When Zn2GaPN4 [I-4, tetragonal] (+3% biaxial strain in the (001) plane, other dimensions held) is calculated with r2SCAN meta-GGA, the ΔE vs. the undeformed cell is 24.28 meV per atom and the mean in-plane stress σ∥ (positive = tensile) is 11.45 GPa.

We ran r2SCAN+rVV10+SOC on Cs2HgClBr3 [Immm] (-0.5% biaxial strain in the (100) plane) and found that its ΔE vs. the undeformed cell is 0.230 meV per atom and its mean in-plane stress σ∥ (positive = tensile) is -0.198 GPa.

We ran DFT-LDA on NbAs [I41md, tetragonal] (+5.4% shear strain between [100] and [001]) and found that its ΔE vs. the undeformed cell is 13.94 meV per atom and its stress in shear is 5.269 GPa.

When Sr2Mn2OTe2F2 [I4/mmm] (-1.5% uniaxial strain along [110]) is calculated with CHGNet 0.3.0 (machine-learned potential), the ΔE vs. the undeformed cell is 0.804 meV per atom and the σ_uniaxial (tensile > 0) is -0.797 GPa.

When InAl2NAs2 [P3m1, trigonal] (-1.5% biaxial strain in the (0001) plane) is calculated with rMS-RPBEl, the ΔE vs. the undeformed cell is 5.401 meV per atom and the mean in-plane stress σ∥ (positive = tensile) is -2.708 GPa.

We ran r2SCAN+rVV10 on CsClF6 [R-3m, rhombohedral] (-1% uniaxial strain along [11-20]) and found that its ΔE vs. the undeformed cell is 0.080 meV per atom and its σ_uniaxial (tensile > 0) is -0.159 GPa.

When GaAlAs2 [P3m1] (+1.5% biaxial strain in the (0001) plane) is calculated with SCAN, the ΔE vs. the undeformed cell is 5.443 meV per atom and the mean in-plane stress σ∥ (positive = tensile) is 2.535 GPa.

We ran PET-OMat-S (machine-learned potential) on Sc2TeS [R3m, rhombohedral] (-2% biaxial strain in the (11-20) plane) and found that its ΔE vs. the undeformed cell is 8.714 meV per atom and its mean in-plane stress σ∥ (positive = tensile) is -3.433 GPa.